Computed values

PBEsol predicts that Si substituting for As in Ni7GaAs2 (I4/mmm) (1 in 10) has a N(E) within ~0.4 eV of EF of 0.578 states/eV per atom.